Computed values

Within LAK on r2SCAN geometries, an H atom (no metal; nearest O at 2.91 and 3.33 Å; H at 0.747 Å) at an O vacancy with two H 3.0 Å away (charge +1; as H2; the missing O was bonded to 1 Ga and 2 Zn; the metals nearest to the vacant site are Ga at 1.8 Å, Zn at 2.6 Å, Zn at 2.8 Å, In at 3.1 Å and Ga at 3.7 Å) in underdense amorphous InGaZnO4 of density 4.75 g/cm³ (remark: a learned potential made the glass; the structure isn't a minimum in HSE06; this form is never the stable one in HSE06) is found to have a net s spin on the atom (in its PAW sphere) of 0.001 electrons.